First-principles data

## CsCl-type CaHg (space group Pm3̄m)
DFT (PBE) results
DOS near EF (about ±0.2 eV): 0.596 states/eV per atom
average vF: 7.554 10⁵ m/s

## GaAl6As6Sb (space group R3m), -1.5% biaxial strain in the (0001) plane, other dimensions held
GFN1-xTB (tight binding) results
energy relative to the unstrained structure: 5.060 meV/atom
mean in-plane stress σ∥ (positive = tensile): -2.497 GPa

## wurtzite mercury sulfide (space group P6₃mc), under uniaxial strain of -2.4% in the [112̄0] direction
PBE+D3 results
calculated band gap: 0.00 eV
lab value: unstrained HgS (P3121): band gap 2.1 eV (red form)

## MgSe₇Zn₆ (space group R3m)
PET-MAD-S 1.6+D3(BJ) (machine-learned potential) results
Hill-averaged shear modulus GH: 27.53 GPa
modulus of elasticity (Hill average): 71.76 GPa
second-order elastic constant C11: 105.0 GPa
second-order elastic constant C12: 41.74 GPa
second-order elastic constant C13: 35.21 GPa
second-order elastic constant C33: 113.6 GPa